Al8CoMg2 (P4/mmm); r2SCAN, from the Fermi surface; mean free-carrier plasma frequency ωpl 5.86 eV
Pd4Sn (I4/m); r2SCAN, from the Fermi surface; mean free-carrier plasma frequency ωpl 5.96 eV
Al3Au2 (P-3m1); r2SCAN, from the Fermi surface; mean free-carrier plasma frequency ωpl 6.77 eV
In5CaO8 (R-3m); r2SCAN, from the Fermi surface; mean free-carrier plasma frequency ωpl 3.03 eV
CaAg2In (Fm-3m); r2SCAN, from the Fermi surface; mean free-carrier plasma frequency ωpl 6.42 eV
Ta3Te2 (I4/mmm); r2SCAN, from the Fermi surface; mean free-carrier plasma frequency ωpl 4.19 eV
Pt4PdSb2 (I4/mcm); r2SCAN+rVV10, from the Fermi surface; mean free-carrier plasma frequency ωpl 3.39 eV
Ni7W6 (R-3m); r2SCAN, from the Fermi surface; mean free-carrier plasma frequency ωpl 2.62 eV
ScTeSe (Cmcm); r2SCAN+rVV10, from the Fermi surface; mean free-carrier plasma frequency ωpl 3.42 eV
Tl2Au3Te2 (I2_13); r2SCAN+rVV10, from the Fermi surface; mean free-carrier plasma frequency ωpl 3.22 eV
Ag2SrLi2 (P4/mmm); r2SCAN, from the Fermi surface; mean free-carrier plasma frequency ωpl 5.01 eV
ZnRh3Sc2 (P-3m1); r2SCAN, from the Fermi surface; mean free-carrier plasma frequency ωpl 4.63 eV
PdSnAs (P21/c); r2SCAN+rVV10, from the Fermi surface; mean free-carrier plasma frequency ωpl 2.69 eV
SnAg4Li4 (I4/mmm); r2SCAN+rVV10, from the Fermi surface; mean free-carrier plasma frequency ωpl 5.66 eV
Mo6NdSe8 (R-3); PBEsol, from the Fermi surface; mean free-carrier plasma frequency ωpl 1.44 eV
Bi2Mg (Fd-3m); r2SCAN+rVV10, from the Fermi surface; mean free-carrier plasma frequency ωpl 6.38 eV